Calculated properties

MgNa2SiO4 (Pc, No. 7) was studied in DFT-r2SCAN, where its formation energy equals -2.68 eV/atom. Within DFT-r2SCAN, the Zr-Zn-Sn compound ZrZn2Sn (P4/mmm, No. 123) is found to have a formation energy of -0.35 eV/atom. Sc3SiSe2 (Immm, No. 71) was studied in DFT-r2SCAN, where its formation energy equals -1.54 eV/atom. magnesium cadmium zinc sulfide (MgCdZn2S4) (I-42m, No. 121) was studied in r2SCAN+rVV10, where its formation energy equals -1.08 eV/atom.